First-principles data

## Ag3Bi4S8 (silver bismuth sulfide) (C2/m)
r2SCAN meta-GGA results
states at the Fermi level: 0.30 per eV per atom

## Ti3NbFe4 intermetallic (P4/mmm)
r2SCAN meta-GGA results
states at the Fermi level: 0.68 per eV per atom

## ScHfIrPt (F-43m)
r2SCAN meta-GGA results
states at the Fermi level: 0.65 per eV per atom

## ScCu3Al2 intermetallic (P63/mmc)
r2SCAN meta-GGA results
states at the Fermi level: 0.26 per eV per atom

## NiZnGa intermetallic (Pmmm)
r2SCAN meta-GGA results
states at the Fermi level: 0.36 per eV per atom

## Mn2Al3 intermetallic (I4/mmm)
r2SCAN meta-GGA results
states at the Fermi level: 0.34 per eV per atom

## Ba2Mg6Ga3 intermetallic (P-62m)
r2SCAN meta-GGA results
states at the Fermi level: 0.66 per eV per atom

## KPaS2 (potassium protactinium sulfide) (R-3m)
r²SCAN+rVV10 results
states at the Fermi level: 0.52 per eV per atom

## NiPtGa intermetallic (P63/mmc)
r2SCAN meta-GGA results
states at the Fermi level: 0.30 per eV per atom

## MnZn2Al (P4/mmm)
r2SCAN meta-GGA results
states at the Fermi level: 0.29 per eV per atom

## Hf4C3N (Pm-3m)
r2SCAN meta-GGA results
states at the Fermi level: 0.16 per eV per atom

## Nb2VCo3 intermetallic (P63/mmc)
r2SCAN meta-GGA results
states at the Fermi level: 0.94 per eV per atom